Calculated properties

formula, space group, system, theory, remark, result
MgCd3Zn2O6, "P3m1, trigonal", "neutral O self-interstitial (O_i), 36-atom supercell, elemental reference states", r2SCAN meta-GGA, -, ΔEf 0.99 eV
MgCoO2, Pmn21, "(100) surface, 9.8 Å film", DFT (PBE), not the ground state, CBM depth below vacuum 3.65 eV
ordered SrHf0.5Zr0.5O3, "P4/mmm, tetragonal", -, PET-MAD-S 1.6 (machine-learned potential), -, Hill shear modulus 99.32 GPa; VRH Young's modulus 247.5 GPa; C11 287.7 GPa; C12 128.8 GPa; C13 70.41 GPa; C33 346.8 GPa
YSc2N3, "Immm, orthorhombic", "(010) facet, film thickness 9.3 Å", DFT-LDA, doubtful: it includes the strain energy of another functional's geometry, surface energy σ 1.34 J m⁻²
ordered HfSn0.5Ge0.5O4, "Cmmm, orthorhombic", "neutral antisite Ge on the Hf sublattice (Ge_Hf), cell size N_atoms = 24", r2SCAN meta-GGA, -, mean radial displacement of the defect's first coordination shell (positive outward) -0.108 Å; greatest distance moved by any host atom 0.146 Å
AuAgIn, "F-43m, cubic", "(110) facet, film thickness 11.3 Å", PBE+D4, -, DOS within ~0.2 eV of EF 0.395 states/eV per atom
Pb3SSeTe, "P3m1, trigonal", -, PET-MAD-S 1.6 (machine-learned potential), -, V/N 30.4 A^3/atom
ordered Si2.5Ge0.5N4, "Cc, monoclinic", "S substituting for N (S_N) (site 5 of 8), 1 out of 16", DFT (PBE), -, a 7.922 Å; lattice parameter b 13.88 Å; lattice parameter c 5.838 Å; mean dopant-site bond length (CN = 3) 2.188 Å; atomic volume change ΔΩ/Ω0 4.294 %
ordered Ga0.75Al0.25As, "P-42m, tetragonal", "Ge substituting for Ga (Ge_Ga) (site 2 of 2), -1.2% (001) epitaxial strain, dopant fraction 1/12", DFT-LDA, -, energy of substitution 1.44 eV
ordered W0.5Mo0.5O2, "Cm, monoclinic", "sheet, 1 layer thick", DFT (PBE), doubtful: it includes the strain energy of another functional's geometry, formation enthalpy -1.92 eV atom⁻¹
ZrGa3, -, "(100) film, approx. thickness 10 Å, Si instead of the outermost Ga", DFT (PBEsol), -, average nearest-neighbor distance 2.679 Å; thickness d from the bottommost to the topmost atom 7.796 Å; first-neighbor distance from a substitutional site to the film's host atoms 2.616 Å
TiO2, "P6_222, hexagonal", "Br substituting for O (Br_O), doped with 16.7% bromine", r2SCAN meta-GGA, -, lattice parameter c 6.547 Å; mean dopant-site bond length (CN = 2) 2.539 Å; atomic volume change ΔΩ/Ω0 13.28 %
Al4C2Si, R-3m, "(11-20) surface, 5.3 Å film", DFT (PBE), -, average nearest-neighbor distance 2.036 Å; film thickness (nucleus to nucleus) 4.207 Å; minimum distance between any two atoms 1.928 Å
WSeTe, -, "neutral vacant Te site (Va_Te) in a sheet, cell size N_atoms = 36", HSE06 hybrid DFT, doubtful, CBM depth below vacuum 4.11 eV
ordered Hf0.25Zr0.25Ti0.5N, "I-4m2, tetragonal", "vanadium substituting for Ti (site 2 of 2), 1 out of 8", WC, -, DOS within ~0.4 eV of EF 0.415 states/eV per atom; spin polarization near the Fermi level 3.82 %; M_tot per cell 1.487 μ_B; highest spin magnetic moment among all atomic sites 1.482 μ_B
GdB12, "Fm-3m, cubic", -, r²SCAN+rVV10, -, total magnetic moment per atom 0.53 μB per atom